| Crystal | System | Theory | Remark | ΔEB(Zn 1s, initial state) with respect to the pristine-film Zn average [eV] | Initial-state chemical shift of the Zn 1s XPS binding energy from the same atom's defect-free value [eV] |
|---|---|---|---|---|---|
| amorphous InGaZnO4 | Zn atom (bonded to 4 O and 1 H; to 5 O without the defect; 1.93 Å from the defect) at an O vacancy holding one H (charge -1; as H on metal; the missing O was bonded to 2 In and 2 Zn; nearest metals In at 2.0 Å, Zn at 2.0 Å, In at 2.5 Å, Zn at 2.8 Å and Ga at 3.6 Å) | DFT-r2SCAN | not checked against measurements; a learned potential made the glass; it may ionize in a larger cell; metals trap two of the electrons, and in HSE06 such forms are almost never as stable as charge +1; without the cell's charged background, about 0.2 eV higher per unit of positive charge; with the core hole its sign may differ | 0.62 | 0.69 |
| amorphous oxide with a metal composition of In:Ga:Zn = 5:1:3 | Zn atom (bonded to 5 O; to 4 O without the defect; 1.55 Å from the defect) at an O vacancy holding one H (charge +1; as H on metal; the missing O was bonded to 3 In and 1 Zn; nearest metals Zn at 1.6 Å, In at 2.1 Å, In at 2.6 Å, Zn at 3.0 Å and In at 3.0 Å) | DFT-r2SCAN | not checked against measurements; a learned potential made the glass; without the cell's charged background, about 0.2 eV higher per unit of positive charge; with the core hole its sign may differ | -0.32 | -0.19 |
| amorphous oxide with a metal composition of In:Ga:Zn = 5:1:6 | Zn atom (bonded to 4 O; 3.71 Å from the defect) at an O vacancy (charge +2; the missing O was bonded to 2 In and 2 Zn; nearest metals In at 2.5 Å, Zn at 2.6 Å, Zn at 2.6 Å, Zn at 2.6 Å and In at 2.7 Å) | DFT-r2SCAN | not checked against measurements; a learned potential made the glass; without the cell's charged background, about 0.2 eV higher per unit of positive charge; with the core hole its sign may differ | 0.35 | 0.14 |
| amorphous Ga-Zn mixed oxide with a molar Ga-to-Zn ratio of 1:5 | Zn atom (bonded to 4 O; 2.81 Å from the defect) at interstitial H (charge +1; as a hydroxyl; nearest metals Zn at 2.4 Å, Zn at 2.4 Å, Zn at 2.6 Å, Zn at 2.8 Å and Zn at 2.8 Å) | DFT-r2SCAN | not checked against measurements; a learned potential made the glass; includes a lasting rearrangement of the glass; without the cell's charged background, about 0.2 eV higher per unit of positive charge; with the core hole its sign may differ | -0.15 | -0.02 |